- alpha-alumina, magnesium–zirconium complex (Mg(Al)–Zr(Al)), charge -1, spin 1/2, about C1 symmetry, nucleus: Al with 6 O at 1.80 to 2.00 Å, 3.27 Å from the atom with the most spin: HSE (remark: the isotropic part lacks core polarization) a_iso(²⁷Al) 15.6 MHz, ²⁷Al anisotropic hyperfine constant b (A∥ = a + 2b) 0.78 MHz
- w-aluminum nitride, ruthenium substituting for aluminum, charge -2, spin 3/2, about C3v symmetry, nucleus: Al with 4 N at 1.81 to 1.92 Å, 3.1 Å from the atom with the most spin, mean of 6 alike: r2SCAN on HSE06 geometries (remark: the isotropic part lacks core polarization) a_iso(²⁷Al) -0.86 MHz, ²⁷Al anisotropic hyperfine constant b (A∥ = a + 2b) 0.55 MHz